* BeZn3S4 (beryllium zinc sulfide) (I-42m), (1 0 0) face, t_film = 13.1 Å: HSE06 mean nearest-neighbour distance 2.165 Å, height difference between the highest and lowest nuclei in the film 13.55 Å, shortest interatomic distance 2.011 Å
* CaTa2O6 (C2/m), (010) surface, 7.6 Å film: mBEEF calculated VBM–CBM gap 4.2 eV; vs experiment: bulk CaTa2O6 (phase not stated): band gap = 4.0 eV
* HfTiB4 (hafnium titanium boride) (I-4m2), (1 0 0) face, t_film = 8.0 Å: HSE03 calculated VBM–CBM gap 0.0 eV
* La-Pt-Cu-Ga compound LaPt4CuGa2 (R-3m), (11-20) face, t_film = 8.5 Å: BEEF-vdW density of states within about 0.2 eV of the Fermi energy 0.543 states/eV per atom
* Sr2Rh4AgSb3 (strontium rhodium silver antimonide) (P-4m2), Au_Rh (site 1 of 3), 1 in every 16 substituted: optB88-vdW (remark: doubtful: it includes the strain energy of another functional's geometry) substitution energy E_sub 0.4 eV
* K2CdSnS4 (I-4), (100) surface, 10.9 Å film: HSE06 calculated minimum vertical band gap 2.917 eV
* Co6PdNi (P3m1): r2SCAN+rVV10 density of states within about 0.4 eV of the Fermi energy 0.827 states/eV per atom, spin polarisation of the electronic states near the Fermi level -66.68 %, max. atomic spin moment ms 2.041 Bohr magnetons
* Nb-Bi compound Nb5Bi (Cmmm), (1 0 0) face, t_film = 4.6 Å: rMS-RPBEl (remark: doubtful: it includes the strain energy of another functional's geometry) specific surface energy 1.7 J/m²